First-principles data

Nb6TaZr (space group Amm2, #38) / HISS / average volume per atom: 18.6 Å³ per atom
HfCaCl6 (space group R-3, #148) / PBEsol / average volume per atom: 26.3 Å³ per atom
CdMoIr2 (space group P4/mmm) / WC+SOC / electronic density of states near the Fermi level (within about 0.2 eV): 0.582 states/eV per atom / avg. Fermi velocity vF: 5.524 10⁵ m/s
NiAg2CuIn2 (space group P3m1) / PBEsol / formation energy: 0.00 eV per atom
CoPbF4 (space group C2/m, #12) / HSE06 / harmonic mean of the directional hole effective masses: 2.563 m0 / largest atomic spin magnetic moment: 2.782 Bohr magnetons
Ru2ScSb2 (space group I4/mmm, #139) / PBEsol / formation energy: -0.19 eV per atom
Cd6STe5 (space group C2/m) / PBEsol / ρ_calc: 7.280 g/cc / average nearest-neighbor distance: 2.875 Å / length of lattice vector a: 21.69 Å / unit-cell parameter b: 4.124 Å / lattice constant c: 7.258 Å / conventional-cell β: 109.1 degrees
Pt3V2 (space group Immm, #71), +3% equibiaxial strain in (100), other strain components zero / MEAM (force field) / strain energy per atom: 44.19 meV atom⁻¹ / average in-plane normal stress (+ tensile, − compressive): 14.89 GPa
Pd3TeSSe4 (space group P3m1, #156) / r²SCAN / optical reflectivity at a wavelength of 589 nm: 71.01 % / refractive index at a wavelength of 589 nm: 2.777 / k at 589 nm: 4.904 / refractive index at a wavelength of 193 nm: 1.470 / k at 193 nm: 0.931
Ni4B (space group R-3m, #166) / MS-B86bl (remark: doubtful: it includes the strain energy of another functional's geometry) / formation energy: 0.03 eV per atom
Hg2PbSiAs4 (space group I-42m) / r²SCAN / formation energy: 0.04 eV per atom
Fe7Al (space group I4/mmm), +1.2% biaxial strain in the (001) plane / PBEsol / ε⊥ (normal to the (001) plane): -1.372 %
TiAl2MnO6 (space group R3, #146), +1% equibiaxial strain in (0001), other strain components zero / AM05 (remark: not the ground state) / largest atomic spin magnetic moment: 4.461 Bohr magnetons
RuLu2LiO6 (space group C2/m, #12) / HSE06 / net magnetization: 0.30 μ_B/atom
PtTe2 (space group P-3m1) / MACE-MPA-0 (machine-learned potential) (remark: doubtful: it includes the strain energy of another functional's geometry) / formation energy: -0.43 eV per atom [experiment: formation enthalpy -0.202 eV/atom (298 K)]
Ba2PbS3 (space group P-3m1), P3m1 order with 17% unlike pairs / HSE06 / average volume per atom: 30.6 Å³ per atom
Hf2SrBaO6 (space group R3m, #160) / r²SCAN (remark: doubtful) / formation energy: -3.73 eV per atom
Cd5Ni2Zr (space group I4/mmm, #139) / MACE-MPA-0 (machine-learned potential) / bulk modulus: 80 GPa
Ba4Mg4AlGa3 (space group I4mm), -0.75% uniaxial strain along [110] / r²SCAN / length of lattice vector a: 6.820 Å / lattice constant c: 15.91 Å / ρ_calc: 3.962 g/cc / average nearest-neighbor distance: 3.100 Å / shortest center-to-vertex distance in the Mg coordination polyhedron: 2.852 Å / distance from Mg to its farthest first-shell neighbor: 2.911 Å
HgAgSI (space group Pmma, #51), biaxially strained by +0.8% in the (001) plane / PBEsol (remark: doubtful: it relaxed to a cell whose proportions differ from the given one's by over 8%) / electron effective mass: 0.29 m0
In2AsP (space group Imm2) / PBEsol / average volume per atom: 21.4 Å³ per atom
Sc2SSe2 (space group R3m, #160) / DD-RSH-CAM / computed smallest direct gap: 3.215 eV
Na6PO5Br (space group F-43m, #216) / PBEsol / average volume per atom: 16.0 Å³ per atom
EuGaPb (space group P63/mmc) / SevenNet-0 (machine-learned potential) / lowest Γ-point phonon frequency excluding acoustic modes (imaginary reported as negative): 24.04 1/cm